With r²SCAN, we obtain for BaGa₂S₂Se₂ in #66 a lowest zone-center optical phonon frequency (negative if imaginary) of 36.91 cm⁻¹, an average κ_L at 300 K of 2.731 W/m-K and an average lattice thermal conductivity of the isotopically pure crystal at 300 K of 2.775 W/m-K.

With HSE, we obtain for TaTi₂N₃ in #155 (remark: doubtful: it includes the strain energy of another functional's geometry) a ΔE_f of -1.38 eV/atom.

With HLE16, we obtain for LiCu₃TiTe₄ in #215 (+4.5% equibiaxial strain in (111), other strain components zero) (remark: doubtful) an ε_∞ (isotropic average) of 6.389 and a polarization-averaged long-wavelength refractive index of 2.528.

With DFT-LDA, we obtain for Sc2O2S in P-3m1 (+1.5% biaxial strain in the (0001) plane) a computed electronic band gap of 1.93 eV.